{"compound": "NaC", "space_group": "Immm, orthorhombic", "method": "PET-OMat-S (machine-learned potential)", "energy of formation [eV/atom]": 0.15, "measured": "Na2C2 (I41/acd): formation enthalpy = 17.16 kJ/mol (298 K)"}
{"compound": "Cu2SnSb", "space_group": "P-6m2", "method": "HSE", "remark": "doubtful: it includes the strain energy of another functional's geometry", "energy of formation [eV/atom]": -0.02}
{"compound": "M'-type LuTaO₄", "method": "LDA", "remark": "doubtful: it includes the strain energy of another functional's geometry", "energy of formation [eV/atom]": -3.59}
{"compound": "NaMg2AlSe4", "space_group": "I-42m", "method": "vdW-DF", "energy of formation [eV/atom]": -1.30}
{"compound": "Co₂Ti₃Ge₄", "space_group": "C2/m, monoclinic", "method": "PET-OMat-S (machine-learned potential)", "energy of formation [eV/atom]": -0.47}
{"compound": "Zr₂TaVGe₂", "space_group": "Immm, orthorhombic", "method": "HSE", "energy of formation [eV/atom]": -0.81}
{"compound": "Pt2B", "space_group": "Pnnm", "method": "SCAN", "remark": "doubtful: it includes the strain energy of another functional's geometry", "energy of formation [eV/atom]": -0.30}
{"compound": "In₇AlSb₈", "space_group": "Amm2, orthorhombic", "method": "vdW-DF3-opt1", "remark": "doubtful: it includes the strain energy of another functional's geometry", "energy of formation [eV/atom]": -0.08}
{"compound": "Cd2Hg2SeTe3", "space_group": "R-3m", "method": "HSE", "remark": "doubtful: it includes the strain energy of another functional's geometry", "energy of formation [eV/atom]": -0.21}
{"compound": "Lu₄CGa₂", "space_group": "I4/mmm, tetragonal", "method": "vdW-DF-cx", "energy of formation [eV/atom]": -0.48}
{"compound": "AuGaSTe", "space_group": "R3m", "method": "r²SCAN+rVV10", "remark": "doubtful: it includes the strain energy of another functional's geometry", "energy of formation [eV/atom]": -0.16}
{"compound": "Mg₅S₄Te", "space_group": "I-4, tetragonal", "method": "LDA", "energy of formation [eV/atom]": -1.37}